Computed values

When rhombohedral La₂PbHfO₆ (space group R3̄) (at 4 GPa) is calculated with PBE, the directionally averaged hole effective mass (harmonic mean) is 0.903 m_e.
We ran GLLB-SC on monoclinic Pb₆SeS₅ (space group C2/m) (-0.75% biaxial strain in the (010) plane) (remark: doubtful) and found that its directionally averaged hole effective mass (harmonic mean) is 0.176 m_e.
We ran PBE on trigonal CuBiO₂ (space group P3m1) (remark: doubtful) and found that its directionally averaged hole effective mass (harmonic mean) is 1.818 m_e.
When trigonal CSiO₄ (space group P3̄m1) is calculated with BLYP, the directionally averaged hole effective mass (harmonic mean) is 1.291 m_e.